Calculated properties

Na4HgP2 [R-3m, No. 166], (11-20)-oriented surface, 7.5 Å slab
functional: revTPSS
remark: doubtful: it includes the strain energy of another functional's geometry
E_surf: 0.41 J/m2

Pb4SnSe2Te3 [Imm2, No. 44], (100)-oriented surface, 8.9 Å slab
functional: HSE12s
remark: doubtful: it includes the strain energy of another functional's geometry
E_surf: 0.21 J/m2

Ti6GaC [R-3, No. 148], (11-20)-oriented surface, 7.7 Å slab
functional: PBEsol
E_surf: 2.17 J/m2

Mg2Sn2GeO8 [C2/m, No. 12], (100)-oriented surface, 15.0 Å slab
functional: LDA
remark: doubtful: it includes the strain energy of another functional's geometry
E_surf: 1.07 J/m2

Sr3IrN3 [P63/m, No. 176], (0001)-oriented surface, 7.9 Å slab
functional: r2SCAN
E_surf: 0.73 J/m2

La3BiSe2 [P-3m1, No. 164], (10-10)-oriented surface, 15.2 Å slab
functional: rev-vdW-DF2
remark: doubtful: it includes the strain energy of another functional's geometry
E_surf: 1.11 J/m2

Ru2PtNiAl4 [P4/mmm, No. 123], (110)-oriented surface, 6.4 Å slab
functional: PBEsol
E_surf: 2.09 J/m2

Pb3SeTe2 [Pmmn, No. 59], (100)-oriented surface, 8.9 Å slab
functional: r2SCAN
E_surf: 0.27 J/m2

Sr2PtAl [R3m], (11-20) surface, 6.5 Å film
functional: r2SCAN
E_surf: 0.71 J/m2

BaNi3 [R-3m, No. 166], (11-20)-oriented surface, 6.1 Å slab
functional: LDA
remark: doubtful: it includes the strain energy of another functional's geometry
E_surf: 1.84 J/m2

Ta3Ge2 [P4/mbm], (100) surface, 10.2 Å film
functional: HSE03
remark: doubtful: it includes the strain energy of another functional's geometry
E_surf: 2.18 J/m2

Zr2AuGe2 [P4/mbm, No. 127], (100)-oriented surface, 10.2 Å slab
functional: LDA
E_surf: 1.89 J/m2

CaZn2Bi2 [P-3m1, No. 164], (10-11)-oriented surface, 10.4 Å slab
functional: LDA
remark: doubtful: it includes the strain energy of another functional's geometry
E_surf: 0.36 J/m2

TiRuRhIn [F-43m], (110) surface, 8.8 Å film
functional: PBEsol
E_surf: 2.07 J/m2

LaNi2Al5 [Immm], (010) surface, 10.5 Å film
functional: HSE12s+SOC
remark: doubtful: it includes the strain energy of another functional's geometry
E_surf: 1.70 J/m2

CsCO3 [R-3c, No. 167], (11-20)-oriented surface, 8.9 Å slab
functional: BEEF-vdW
remark: doubtful: it includes the strain energy of another functional's geometry
E_surf: 0.21 J/m2

CaNi2Cu4 [I4/mmm, No. 139], (101)-oriented surface, 11.3 Å slab
functional: mBEEF
remark: doubtful: it includes the strain energy of another functional's geometry
E_surf: 1.45 J/m2

In2B2As3Sb [Cm, No. 8], (010)-oriented surface, 9.3 Å slab
functional: MACE-MPA-0 (machine-learned potential)
E_surf: 0.27 J/m2

TiIrZn2 [F-43m, No. 216], (110)-oriented surface, 10.8 Å slab
functional: r2SCAN+SOC
remark: doubtful: the cell's symmetry or starting geometry may have kept it from a lower structure
E_surf: 1.71 J/m2

LaAg2Al2 [P4/nmm, No. 129], (100)-oriented surface, 13.2 Å slab
functional: r2SCAN+D3(BJ)-ATM
E_surf: 1.35 J/m2

Ba2Zn [I4/mcm, No. 140], (101)-oriented surface, 13.7 Å slab
functional: PBEsol
E_surf: 0.42 J/m2

Hf2ZrC3 [I4/mmm, No. 139], (110)-oriented surface, 9.3 Å slab
functional: SevenNet-l3i5 (machine-learned potential)
E_surf: 1.83 J/m2

PtAgCu2 [I4/mmm, No. 139], (100)-oriented surface, 8.0 Å slab
functional: r2SCAN
E_surf: 1.54 J/m2

PdNiGeSi [Pmn21, No. 31], (100)-oriented surface, 5.0 Å slab
functional: PET-OMat-S (machine-learned potential)
E_surf: 1.13 J/m2